Calculated properties

Calculations on La4RhSn (P21/m) with DFT (r2SCAN) yield an ω_p of 1.39 eV, an rms electron group velocity at E_F of 1.94 ×10⁵ m/s, a ρλ of 54.1 ×10⁻¹⁶ Ω m², an ω_p,min of 1.27 eV, a plasma frequency along the direction where it is highest of 1.55 eV and a ρλ along the most favorable axis of 47.4 ×10⁻¹⁶ Ω m².
Calculations on CaSn2P2 (R-3m) with r²SCAN+rVV10 yield an ω_p of 1.11 eV, an rms electron group velocity at E_F of 3.67 ×10⁵ m/s, a ρλ of 153 ×10⁻¹⁶ Ω m², an ω_p,min of 0.89 eV, a plasma frequency along the direction where it is highest of 1.21 eV and a ρλ along the most favorable axis of 133 ×10⁻¹⁶ Ω m².
With DFT (r2SCAN), we obtain for Ni2RuRh3 (Fddd) an ω_p of 4.45 eV, an rms electron group velocity at E_F of 2.88 ×10⁵ m/s, a ρλ of 8.13 ×10⁻¹⁶ Ω m², an ω_p,min of 3.66 eV, a plasma frequency along the direction where it is highest of 5.43 eV and a ρλ along the most favorable axis of 6.07 ×10⁻¹⁶ Ω m².
With DFT (r2SCAN), we obtain for Cu4Zn3 (I4/mmm) an ω_p of 8.95 eV, an rms electron group velocity at E_F of 12.2 ×10⁵ m/s, a ρλ of 7.67 ×10⁻¹⁶ Ω m², an ω_p,min of 8.89 eV, a plasma frequency along the direction where it is highest of 8.98 eV and a ρλ along the most favorable axis of 7.46 ×10⁻¹⁶ Ω m².
With DFT (r2SCAN), we obtain for Ba2Cu3GaSn4 (P-4m2) an ω_p of 4.34 eV, an rms electron group velocity at E_F of 6.90 ×10⁵ m/s, a ρλ of 19.1 ×10⁻¹⁶ Ω m², an ω_p,min of 2.57 eV, a plasma frequency along the direction where it is highest of 5.00 eV and a ρλ along the most favorable axis of 14.7 ×10⁻¹⁶ Ω m².
With DFT (r2SCAN), we obtain for Cu4Au4Ga (I4/mmm) an ω_p of 7.36 eV, an rms electron group velocity at E_F of 10.2 ×10⁵ m/s, a ρλ of 9.67 ×10⁻¹⁶ Ω m², an ω_p,min of 7.23 eV, a plasma frequency along the direction where it is highest of 7.60 eV and a ρλ along the most favorable axis of 9.28 ×10⁻¹⁶ Ω m².
With DFT (r2SCAN), we obtain for Ta2Ni3Ir3 (Pmmm) an ω_p of 3.44 eV, an rms electron group velocity at E_F of 3.98 ×10⁵ m/s, a ρλ of 19.7 ×10⁻¹⁶ Ω m², an ω_p,min of 3.26 eV, a plasma frequency along the direction where it is highest of 3.55 eV and a ρλ along the most favorable axis of 18.6 ×10⁻¹⁶ Ω m².
Calculations on ZrCo6Si4 (P-6m2) with DFT (r2SCAN) yield an ω_p of 1.78 eV, an rms electron group velocity at E_F of 1.78 ×10⁵ m/s, a ρλ of 30.2 ×10⁻¹⁶ Ω m², an ω_p,min of 1.69 eV, a plasma frequency along the direction where it is highest of 1.83 eV and a ρλ along the most favorable axis of 27.9 ×10⁻¹⁶ Ω m².
With r²SCAN+rVV10, we obtain for Cs3Ce2ZrS6 (C2/m) an ω_p of 1.36 eV, an rms electron group velocity at E_F of 2.06 ×10⁵ m/s, a ρλ of 59.3 ×10⁻¹⁶ Ω m², an ω_p,min of 1.21 eV, a plasma frequency along the direction where it is highest of 1.48 eV and a ρλ along the most favorable axis of 51.4 ×10⁻¹⁶ Ω m².
With DFT (r2SCAN), we obtain for FeNiPd (C2/m) an ω_p of 5.63 eV, an rms electron group velocity at E_F of 5.02 ×10⁵ m/s, a ρλ of 10.5 ×10⁻¹⁶ Ω m², an ω_p,min of 5.35 eV, a plasma frequency along the direction where it is highest of 6.08 eV and a ρλ along the most favorable axis of 8.66 ×10⁻¹⁶ Ω m².
With DFT (r2SCAN), we obtain for CaY12Ni6 (Im-3) an ω_p of 1.29 eV, an rms electron group velocity at E_F of 1.33 ×10⁵ m/s, a ρλ of 41.8 ×10⁻¹⁶ Ω m² and a transport spin polarisation of 13 %.
Calculations on CrPd2Pt8 (C2/m) with DFT (r2SCAN) yield an ω_p of 3.09 eV, an rms electron group velocity at E_F of 2.02 ×10⁵ m/s, a ρλ of 12.1 ×10⁻¹⁶ Ω m², an ω_p,min of 2.71 eV, a plasma frequency along the direction where it is highest of 3.28 eV and a ρλ along the most favorable axis of 10.4 ×10⁻¹⁶ Ω m².
Calculations on SrAg2In5 (Immm) with DFT (r2SCAN) yield an ω_p of 5.01 eV, an rms electron group velocity at E_F of 8.84 ×10⁵ m/s, a ρλ of 18.0 ×10⁻¹⁶ Ω m², an ω_p,min of 4.38 eV, a plasma frequency along the direction where it is highest of 5.73 eV and a ρλ along the most favorable axis of 13.9 ×10⁻¹⁶ Ω m².
Calculations on PdAgZn4 (C2/m) with DFT (r2SCAN) yield an ω_p of 7.87 eV, an rms electron group velocity at E_F of 12.1 ×10⁵ m/s, a ρλ of 9.80 ×10⁻¹⁶ Ω m², an ω_p,min of 6.99 eV, a plasma frequency along the direction where it is highest of 8.36 eV and a ρλ along the most favorable axis of 8.74 ×10⁻¹⁶ Ω m².
Calculations on ordered Rb0.5Li0.5IBr3 (P1) with r²SCAN+rVV10 yield an ω_p of 3.18 eV, an rms electron group velocity at E_F of 11.6 ×10⁵ m/s, a ρλ of 56.2 ×10⁻¹⁶ Ω m², an ω_p,min of 0.02 eV, a plasma frequency along the direction where it is highest of 5.51 eV and a ρλ along the most favorable axis of 18.8 ×10⁻¹⁶ Ω m².
With DFT (r2SCAN), we obtain for Ti7TaC8 (Fm-3m) an ω_p of 4.50 eV, an rms electron group velocity at E_F of 6.97 ×10⁵ m/s and a ρλ of 17.2 ×10⁻¹⁶ Ω m².